Computed values

Within GGA-PBEsol, Y₂Sc₅GaN₈ (P4/mmm) (+2% biaxial (001) strain at constant perpendicular cell length) is found to have an avg. NN distance rNN of 2.214 Å, a shortest bond length from Sc to its first coordination sphere of 2.186 Å and a longest Sc bond length in the first coordination shell of 2.342 Å. Within GGA-PBEsol, Li₂BiNbO₆ (R3) (+1.5% strain along the [0001] axis, no transverse cell relaxation) is found to have an avg. NN distance rNN of 1.977 Å, a shortest bond length from O to its first coordination sphere of 1.930 Å and a longest O bond length in the first coordination shell of 2.369 Å. LiNiO2 (P4/mmm) (on the lattice of LiTiO2) was studied in GGA-PBEsol, where its avg. NN distance rNN equals 1.973 Å and its average distance from the Ni site to its 6 nearest neighbors equals 2.039 Å. Within GGA-PBEsol, an isolated sheet of ordered TiTe₁.₅S₀.₅ (-1.5% equibiaxial in-plane strain) is found to have an avg. NN distance rNN of 2.564 Å, a z_max − z_min of the atomic positions of 3.841 Å, a shortest bond length from S to its first coordination sphere of 2.361 Å and a longest S bond length in the first coordination shell of 2.369 Å. Within GGA-PBE, PtNi₃ (C2/m) (+2% strain along the [010] axis, no transverse cell relaxation) is found to have an avg. NN distance rNN of 2.497 Å, a shortest bond length from Ni to its first coordination sphere of 2.453 Å and a longest Ni bond length in the first coordination shell of 2.813 Å. Within r²SCAN, ThCN (C2/m) (+2% biaxial (100) strain at constant perpendicular cell length) is found to have an avg. NN distance rNN of 1.994 Å, a shortest bond length from C to its first coordination sphere of 1.255 Å and a longest C bond length in the first coordination shell of 1.255 Å. Within r²SCAN, Li4AlGa3O8 (P1) (+2.4% biaxial strain in the (001) plane, other dimensions held) is found to have an avg. NN distance rNN of 1.870 Å, a shortest bond length from Al to its first coordination sphere of 1.779 Å and a longest Al bond length in the first coordination shell of 1.786 Å. B2 NiMn (same cell size and shape as NiGa) was studied in GGA-PBE, where its avg. NN distance rNN equals 2.528 Å and its average distance from the Mn site to its 8 nearest neighbors equals 2.528 Å. Within DFT-LDA, Tl2ClI (R-3m) (on the lattice of K2ClI) is found to have an avg. NN distance rNN of 3.165 Å and an average distance from the Tl site to its 6 nearest neighbors of 3.231 Å. Within GGA-PBE, Lu₂Si₃N₄O₃ (P4̄2₁m) (same cell size and shape as La₂Si₃N₄O₃) is found to have an avg. NN distance rNN of 1.812 Å and an average distance from the Lu site to its 9 nearest neighbors of 2.668 Å. SrPbHf₂O₆ (P4/mmm) (same cell size and shape as SrPbTi₂O₆) was studied in GGA-PBEsol, where its avg. NN distance rNN equals 2.111 Å and its average distance from the Hf site to its 6 nearest neighbors equals 1.955 Å. rock salt cadmium(II) telluride (Fm3̄m) (-2.25% strain along the [110] axis, no transverse cell relaxation) was studied in r²SCAN, where its avg. NN distance rNN equals 3.008 Å, its shortest bond length from Cd to its first coordination sphere equals 3.008 Å and its longest Cd bond length in the first coordination shell equals 3.042 Å.